[r2SCAN+rVV10] La₁₂Co₅Pd [C2/m]: V/N = 30.4 Å3/atom